With r²SCAN, we obtain for Y3Ni3Bi2Sb [P3m1] an E_form of -0.83 eV/atom.
With GGA-PBE, we obtain for La2Sb3 [I-43d, No. 220] an E_form of -0.84 eV/atom.
With r²SCAN, we obtain for AcRh [Fm-3m, No. 225] an E_form of -0.61 eV/atom.
With r²SCAN+rVV10, we obtain for Mg3Cd3Mn2Te8 [P21/m, No. 11] an E_form of -0.69 eV/atom.